Simulation summary

r²SCAN gives Ga$_3$In$_2$Sr$_3$ (Cmcm, no. 63) an In 5s PDOS per atom integrated over occupied states of 1.2, an indium 5s band centre (filled states only, Fermi level at zero) of -5.73 eV, an In 5p PDOS per atom integrated over occupied states of 2.4, an indium 5p band centre (filled states only, Fermi level at zero) of -2.50 eV, a Ga 4s PDOS per atom integrated over occupied states of 1.3 and a gallium 4s band centre (filled states only, Fermi level at zero) of -6.04 eV. r²SCAN gives Mg13In3 (Amm2) a shear elastic modulus of 16.7 GPa, a Young modulus of 44.2 GPa, a Poisson's ratio of 0.32, a ρ$_{calc}$ of 3.02 g/cm^3, an inverse volume compressibility of 42.1 GPa and a universal anisotropy index A^U of 0.24. r²SCAN gives Rh$_5$ZrSc$_2$Ge$_2$ (P4/mbm, no. 127) an absorptive part of the interband relative permittivity at 3 eV of 16 and an absorptive part of the interband relative permittivity at 5 eV of 9.2. r²SCAN predicts that In$_3$CoY$_4$ (P4/mmm, no. 123) has an In 5p PDOS per atom integrated over occupied states of 2.3 and an indium 5p band centre (filled states only, Fermi level at zero) of -2.12 eV. r2SCAN+SOC gives HPC-Bi$_2$O$_3$ a spin splitting of the valence band of 7 meV, a spin-splitting coefficient α$_{VB}$ of 0.11 eV Å, a conduction-band spin splitting Δ$_c$ of 29 meV and a CB spin-splitting coefficient α of 0.49 eV Å. r²SCAN predicts that RuCo$_2$Zr$_6$ (Immm, no. 71) has an absorptive part of the interband relative permittivity at 0.5 eV of 65, an absorptive part of the interband relative permittivity at 0.75 eV of 48, an absorptive part of the interband relative permittivity at 1 eV of 40, an absorptive part of the interband relative permittivity at 1.25 eV of 38, an absorptive part of the interband relative permittivity at 1.5 eV of 34 and an absorptive part of the interband relative permittivity at 2 eV of 30. r²SCAN predicts that Ta$_5$Ti (P2$_1$/m, no. 11) has a main component V$_{zz}$ of the EFG tensor at Ti of -0.48 ×10²¹ V/m², a Ti quadrupolar asymmetry parameter η$_Q$ of 0.33, a magnitude of C$_Q$(Ti) of 2.87 MHz and a max. NQR freq. (Ti) of 0.609 MHz. r2SCAN+SOC predicts that Re2 S3 Se1 (P-1) has a spin splitting of the valence band of 0.00 meV, a spin-splitting coefficient α$_{VB}$ of 0.00 eV Å, a conduction-band spin splitting Δ$_c$ of 0.00 meV and a CB spin-splitting coefficient α of 0.00 eV Å.